GeO2 glass, reaction Ge-O + NH3 → Ge-NH2 + H-O of one molecule with one Ge-O bond, lowest obtained in a survey of bonds of the same type by r2SCAN on r2SCAN+rVV10 geometries (remark: the same calculation in r2SCAN+rVV10 missed its lab check on reaction energies; a learned potential made the glass) => reaction energy (from the free gas and the empty glass, negative if favourable) -0.62 eV
Si0.5Ge0.5(100)-(2×1), with one Cl on each dimer atom, etch step (*Si)2SiCl2 + H(g) → (*Si)SiHCl2 + *Si• (H• breaking the Si-Si back bond; once the site has reacted with 1 Cl2), at a site with one Si that starts bonded to Cl at 2.04, Cl at 2.06, Si at 2.33 and Si at 2.33 Å, whose 2.33 Å bond breaks, 1.22 nm² cell by r2SCAN+rVV10 (remark: not checked against measurements; includes the strain of a crowded layer; one random arrangement of the alloy) => reaction energy (from the separated reactants to the product) -2.13 eV
ZrO2 glass, reaction Zr-O + HBr → Zr-Br + H-O of one molecule with one Zr-O bond, site selected for a low-lying product state, Zr–O distance 2.01 Å, first shell of 7 O for the attacked Zr and 2 Zr for the leaving O, Zr–O–Zr = 146° by r2SCAN on r2SCAN+rVV10 geometries (remark: the same calculation in r2SCAN+rVV10 missed its lab check on reaction energies; a learned potential made the glass; other bonds change too; the search is unsure in glasses with a metal; the molecule falls apart with no barrier; the attacked bond doesn't fully break) => reaction energy (from the free gas and the empty glass, negative if favourable) -0.02 eV
Hf2Si2O5N2 glass, reaction Si-N + H2 → Si-H + H-N of one molecule with one Si-N bond, single representative site, d(Si–N) = 1.69 Å, attacked Si coordination: 2 O + 2 N, leaving N coordination: 3 Si, ∠Si–N–Si = 120° and 151° to the breaking bond by rev-vdW-DF2 on r2SCAN+rVV10 geometries (remark: the same calculation in r2SCAN+rVV10 missed its lab check on reaction energies; a learned potential made the glass; other bonds change too; the search is unsure in glasses with a metal; the attacked bond doesn't fully break) => reaction energy (from the free gas and the empty glass, negative if favourable) 1.28 eV
the reaction HCOOH* → CHOH* + O* on Mo(321) precovered with 1.2 C6H6 per nm², 1.67 nm² cell by RPBE//rev-vdW-DF2 (remark: not checked against measurements) => reaction energy (each species adsorbed separately) -1.11 eV
reaction Hf(N(CH3)2)4(NH)* → Hf(HN(CH3)2)(N(CH3)2)3N* on Hf/N-terminated HfN(100) by rev-vdW-DF2 (remark: this method puts whole depositions too far uphill) => reaction energy (each species adsorbed separately) 0.73 eV
GaN(0001):F (3 F per 4 top Ga), etch step *GaF + *N + HF(g) + H2O(g) → *GaF-F + *N-H + H2O(g), where F is shared with Ga (HF splitting its H-F bond over GaF and N, with H2O as the proton's relay), N site with initial N–Ga bond lengths of 1.95, 1.97, 1.98 and 1.99 Å, cell area 1.05 nm² by RPBE//r2SCAN+rVV10 (remark: not checked against measurements; other bonds change too; the polar slab has an unscreened field; the product isn't quite the equation's) => reaction energy (from the separated reactants to the adsorbed products, before desorption) -0.53 eV
Ru(10-10) with its terrace covered by 6.5 Cl per nm², etch step *RuCl3 + *Cl → RuCl4(g) (the Ru is an adatom, and takes Cl from the terrace), surface unit cell of 0.92 nm² by RPBE//r2SCAN+rVV10 (remark: not checked against measurements; a structure isn't fully relaxed; its electronic state is in doubt; r2SCAN+rVV10's magnetism here may be an artefact; the open-shell product is less sure) => reaction energy (to the separated products) 2.60 eV, desorption energy of the gaseous product 2.29 eV